Computed values

| Formula | Space group | Case | Functional | Remark | Result |
|---|---|---|---|---|---|
| amorphous InGaZnO4 of low density (5.24 g/cm³) | - | Zn atom (neighbours O at 1.99, 2.03, 2.08 and 2.09 Å; H at 1.83 Å; nearest metal Zn at 2.93 Å; 1.83 Å from the defect) at interstitial H (charge -1; as H on metal; nearest metals Zn at 1.8 Å, In at 1.9 Å, Zn at 2.7 Å, Ga at 2.7 Å and In at 2.8 Å) | HSE06 on r2SCAN geometries | such values missed their lab check; a learned potential made the glass; usually not the lowest form at this charge; includes a lasting rearrangement of the glass | electric quadrupole interaction constant C_Q(⁶⁷Zn) 14.8 MHz; asymmetry parameter η of the electric field gradient tensor 0.53 |
| c-Si | - | complex formed by a Cl interstitial and a substitutional S impurity, spin magnetic moments of 0 and 1 μB in charge states +1 and 0, respectively | r2SCAN | it has rearranged away from the named sites; one vibration describes it poorly; other motions may carry the capture; from an extrapolated curve; such barriers missed their lab check, and real ones can be far lower | Marcus barrier height for hole trapping at the defect with charge 0 0.10 eV |
| H₂S on β-Si₃N₄(0001) with 6.0 H atoms bonded to surface Si and 6.0 NH groups per nm² | - | undissociated, 0.67 molecules/nm² | RPBE-D3//r2SCAN+rVV10 | not checked against measurements | adsorption energy E_ads (negative = exothermic) -0.29 eV |
| Pca2₁ HfO₂ with 6.25% Sr on cation sites, compensated by vacancies on 3.12% of O sites | - | (001) film, biaxial strain ε = -2%, one quasi-random cation arrangement in a Hf₃₀Sr₂O₆₂ cell | r2SCAN+rVV10 | - | ECN(Sr) 6.0; mean Sr bond length 2.430 Å; ECN(Hf) 6.6; mean Hf bond length 2.110 Å; ECN(O) 3.3; mean O bond length 2.112 Å |
| zinc-blende AlAs | - | H interstitial, defect charge -1, concentration 1e20 cm⁻³, carrier-phonon scattering not included | HSE06 (partly with r2SCAN force constants) + T-matrix and Boltzmann transport | the same calculation in r2SCAN missed its lab check on dopants that give free carriers; the defect's scattering is probably a little low | ⟨τ_ph-def⁻¹⟩ at 0.5 THz 0.014 ns⁻¹; ⟨τ_ph-def⁻¹⟩ at 1 THz 0.28 ns⁻¹; ⟨τ_ph-def⁻¹⟩ at 1.5 THz 2.6 ns⁻¹; ⟨τ_ph-def⁻¹⟩ at 2 THz 71 ns⁻¹; ⟨τ_ph-def⁻¹⟩ at 3 THz 69 ns⁻¹; ⟨τ_ph-def⁻¹⟩ at 4 THz 48 ns⁻¹ |
| amorphous Ta₂O₅ surface with an OH density of 4.7 nm⁻² | - | reaction O-[C4H12NSi]* + MoCl5 → O-MoCl4* + [C4H12NSi]Cl at a full inhibitor layer of bis(dimethylamino)dimethylsilane (bound by SiMe2(NMe2)2 + H* → SiC4H12N* + C2H7N; 3.1 per nm²), less one molecule per cell,, 1.27 nm² supercell | r2SCAN+rVV10 | not checked against measurements; one patch of a glass that a learned potential made; other bonds change too; the slab has a lower form | final-state energy with products adsorbed, relative to reactants at infinite separation -0.37 eV; overall reaction energy, separated reactants to separated products -0.65 eV |
| zinc-blende GaAs | - | La atom occupying a Ga lattice site | r2SCAN | this charge state isn't settled | shortest La–As bond length, q = +2 2.84 Å; magnitude of the La displacement from its lattice site for defect charge +2 1.17 Å; shortest La–As bond length, q = +1 2.80 Å; magnitude of the La displacement from its lattice site for defect charge +1 1.02 Å; shortest La–As bond length, q = 0 2.75 Å; magnitude of the La displacement from its lattice site for defect charge 0 1.06 Å |
| orthorhombic Pd₅Ga₃ | Pbam, #55 | relaxed using the r2SCAN functional, c the shortest axis and b the longest | r2SCAN | - | ballistic conductance per unit area across the (001) plane 0.468 ×10¹⁵ S/m²; ballistic conductance per unit area across the (100) plane 0.408 ×10¹⁵ S/m²; ballistic conductance per unit area across the (010) plane 0.391 ×10¹⁵ S/m²; ballistic conductance per unit area across the (110) plane 0.398 ×10¹⁵ S/m²; ballistic conductance per unit area across the (101) plane 0.452 ×10¹⁵ S/m²; ballistic conductance per unit area across the (011) plane 0.467 ×10¹⁵ S/m² |
| gas-phase reaction Ge(CF3)4 → Ge(CF3)3 + CF3 | - | - | ωB97M(2)//PBE0-D3(BJ) | - | reaction enthalpy for bond cleavage at 298 K 310.8 kJ/mol |
| clean Mo(110) surface | - | HfCl4 adsorbed on a full inhibitor layer of (dimethylamino)trimethylsilane (bound by SiMe3(NMe2) → SiC5H14N* + ½ H2; 2.0 per nm²), less one molecule per cell,, 1.54 nm² supercell | transition-state theory on rev-vdW-DF2//r2SCAN+rVV10 | not checked against measurements; with estimated vibrations | Arrhenius activation energy E_a,des for desorption of the intact molecule, T = 250 °C 2.98 eV; 150 °C rate constant for desorption as the intact molecule, as log10(k/s⁻¹) -18.4; 250 °C rate constant for desorption as the intact molecule, as log10(k/s⁻¹) -11.6; 350 °C rate constant for desorption as the intact molecule, as log10(k/s⁻¹) -7.0 |
| OH-terminated amorphous HfO₂ (6.7 OH nm⁻²) | - | Cl atom (bonded to Hf, and to Hf of the surface) of intact adsorbed HfCl4, adsorbate coverage of 0.84 per nm² | r2SCAN+rVV10 | one small patch, and a learned potential made the glass | interatomic distance between bonded Cl and Hf atoms 2.51 Å; adsorbate–substrate bond distance d(Cl–Hf) 2.75 Å; height above the topmost non-hydrogen atom of the adsorbate-free surface -0.5 Å |
| O vacancy with added NH near the interface of amorphous Al₂O₃ on amorphous InGaZnO₄ | - | depth in a-InGaZnO₄ = 0.7 Å, relative to interface 2 | HSE06 | one site in one model; a metastable level; the glass itself may hold the carrier; the passivant doesn't stay bonded at the defect; includes a wider rearrangement of the stack; this method missed its lab check | E(+2/+1) − E_V, with E_V of amorphous InGaZnO₄ 2.17 eV |
| c-BP | - | C interstitial, net charge: +1, unpaired electrons: 1 | PBEsol | from a small supercell, whose images affect the defect strongly | minimum carbon–boron separation r_min 1.44 Å; radial force constant of the shortest C–B pair 31.7 eV/Å²; C–P interatomic distance (2 closest P neighbours) 1.75 Å; k_stretch(C–P) for the 2 nearest P atoms 17.8 eV/Å² |
| [Ba(C₆H₅O₇)(H₂O)₅]− in water | - | distorted dodecahedral, singlet, ligand bound by 1 alcohol OH and 2 carboxyl O, protonated at coordinated alcohol O; ligand, in any protonation state: citrate | B3LYP-D4/C-PCM with no outer waters | - | highest harmonic vibrational frequency 3848 1/cm |
| amorphous SiO₂ surface with an OH density of 4.1 nm⁻² | - | tetrakis(dimethylamido)hafnium adsorbed on a full inhibitor layer of trimethoxy(phenyl)silane (bound by SiPh(OMe)3 + H* → SiC8H11O2* + CH4O; 2.1 per nm²), 1.45 nm² supercell | r2SCAN+rVV10 | one patch of a glass that a learned potential made; the slab has a lower form | d(C_mol···H_inh), shortest 2.75 Å; h(Hf) of the precursor above the uppermost heavy atom of the unperturbed layer 1.3 Å; Bader net charge of the adsorbate 0.01 e |
| C segregated at the fcc Ir Σ5 (310)[001] symmetric tilt GB | - | interstitial dopant, areal concentration 4.28×10¹⁸ m⁻² | PBEsol + Landauer transport | the same calculation in r2SCAN missed its lab check on pure metals' clean boundaries; the functionals differ widely on the added resistance; may not be converged | RA_doped − RA_clean 0.039 fΩ m²; specific resistance (resistance × area) 0.823 fΩ m²; mean electron reflectance 62.8 %; Landauer conductance per unit area 0.7640 ×10¹⁵ S/m² |